- ZnPbSn2P3Sb (P1), (100) in-plane biaxial strain of -0.5%: PBEsol energy difference ΔE with respect to the unstrained lattice 0.160 meV atom⁻¹, average in-plane stress (tensile positive) -0.198 GPa
- double perovskite LiLa2NbO6, (001) in-plane biaxial strain of +0.5%: PBEsol energy difference ΔE with respect to the unstrained lattice 0.313 meV atom⁻¹, average in-plane stress (tensile positive) 0.787 GPa
- Sr4SiGeO8 (F222), [100]–[001] shear strain: +2.25%: rigid-ion Morse (force field) energy difference ΔE with respect to the unstrained lattice 0.652 meV atom⁻¹, stress in shear 0.574 GPa
- Ga3AlPAs3 (P3m1), (0001) in-plane biaxial strain of -2%: mBEEF energy difference ΔE with respect to the unstrained lattice 0.811 meV atom⁻¹, average in-plane stress (tensile positive) -3.967 GPa
- Cs2CoS2F (P-3m1), +2.25% strain along [0001], no Poisson relaxation: PBEsol energy difference ΔE with respect to the unstrained lattice 3.383 meV atom⁻¹, uniaxial normal stress (compression negative) 2.246 GPa
- Mg2Cd3S4Se (Imm2), +1.5% biaxial strain in the (001) plane, other dimensions held: BLYP energy difference ΔE with respect to the unstrained lattice 3.552 meV atom⁻¹, average in-plane stress (tensile positive) 1.416 GPa
- Y2C3N6 (C2/m), (001) in-plane biaxial strain of +1.2%: r2SCAN energy difference ΔE with respect to the unstrained lattice 1.935 meV atom⁻¹, average in-plane stress (tensile positive) 1.988 GPa
- Cu2O (Pn-3m), +3% biaxial strain in the (111) plane: r2SCAN energy difference ΔE with respect to the unstrained lattice 3.531 meV atom⁻¹, average in-plane stress (tensile positive) 1.775 GPa